Simulation summary

Q: What does HSE06 on r2SCAN geometries give for an O atom (neighbours Ga at 1.75 Å (which has 4 O), Ga at 1.76 Å (4 O); 1.56 Å from the defect) at an O vacancy (charge +2; the missing O was bonded to 2 Ga; nearest metals Ga at 2.7 Å, Ga at 2.7 Å, Ga at 2.9 Å, Ga at 2.9 Å and Ga at 3.4 Å) in amorphous In-Ga mixed oxide with a molar In-to-Ga ratio of 1:5 (remark: such values missed their lab check; a learned potential made the glass; includes a lasting rearrangement of the glass)?
A: The quadrupole coupling C_Q of ¹⁷O is 5.13 MHz and the field-gradient asymmetry η is 0.62.

Task: estimate the HSE06 hybrid DFT result for t-Hf<sub>0.5</sub>Zr<sub>0.5</sub>O<sub>2</sub>:Eu (P42/nmc) with 12.5% Eu on the cation sublattice and 3.12% charge-compensating V_O on the O sublattice (fully relaxed, single Hf<sub>14</sub>Zr<sub>14</sub>Eu<sub>4</sub>O<sub>62</sub> SQS) (remark: not checked against measurements; the tetragonal cell is distorted, and is tetragonal only on average; nearer to cubic than to tetragonal; 4f levels left out).
Answer: calculated band gap (counting any defect levels) 5.64 eV

Q: What does HSE06 ΔSCF on r2SCAN geometries give for an O atom (neighbours Ga at 1.84 Å (which has 4 O), Zn at 1.90 Å (4 O), Zn at 1.92 Å (5 O)) in amorphous Ga-Zn oxide (Ga:Zn = 1:1) (defect-free, quenched sample 4) (remark: not checked against measurements; a learned potential made the glass)?
A: The core-level O 1s binding-energy shift (relative to its element's mean in the defect-free film) is -0.04 eV.

Q: What does r2SCAN meta-GGA give for a Zn atom (bonded to 4 O; 3.57 Å from the defect) at an O vacancy (charge 0; the missing O was bonded to 3 Ga; nearest metals Ga at 1.4 Å, Ga at 1.6 Å, Ga at 2.0 Å, Zn at 3.4 Å and Ga at 3.5 Å) in amorphous Ga-Zn mixed oxide with a molar Ga-to-Zn ratio of 2:1 (remark: such values missed their lab check; a learned potential made the glass)?
A: The quadrupole coupling C_Q of ⁶⁷Zn is -25.8 MHz and the field-gradient asymmetry η is 0.66.